Computed values

- second intermediate in the aqueous cleavage of the Ge-O bond of GeF3-OSiH3 (a cluster model of SiGe's oxide) by H2O2 (keeping its O-O bond), 3 further explicit waters, etchant at 1 mol/L, associative path; at this point: adduct: ωB97M-V/SMD//B3LYP-D4 WBI(Ge–O_leaving) 0.62, q_IAO(central Ge) 1.81 e, IAO partial charge of the leaving oxygen atom -0.98 e
- aqueous-phase GeH₂(GeH₃)-OH, initial state, bond at the dash not yet attacked: ωB97M-V/SMD//B3LYP-D4 WBI(Ge–O_leaving) 0.73, q_IAO(central Ge) 0.71 e, IAO partial charge of the leaving oxygen atom -0.90 e, highest occupied molecular orbital (HOMO) energy -9.608 eV, orbital energy of the possibly diffuse LUMO 1.107 eV
- first intermediate in the cleavage of the Ge–O bond of the GeO₂ cluster model Ge(OH)₂F-OGe(OH)₃ by HF in aqueous solution, 3 further explicit waters, etchant at 1 mol/L, associative path; at this point: adduct: ωB97M-V/SMD//B3LYP-D4 WBI(Ge–O_leaving) 0.69, q_IAO(central Ge) 1.80 e, IAO partial charge of the leaving oxygen atom -0.94 e
- TS3 for Ge–O bond cleavage in GeCl₂(OH)-OGeH₃ (GeO₂ cluster model) by aqueous HF₂⁻, 3 further explicit waters, etchant at 1 mol/L, associative path; at this point: Ge-O breaks: ωB97M-V/SMD//B3LYP-D4 WBI(Ge–O_leaving) 0.07, q_IAO(central Ge) 1.50 e, IAO partial charge of the leaving oxygen atom -0.82 e